First-principles data

compound  symmetry  theory  minimum Y–Ni interatomic distance [Å]  distance between nearest zinc atoms [Å]  minimum Y–Zn interatomic distance [Å]
Y4NiZn  No. 216  r²SCAN  2.77  2.90  3.27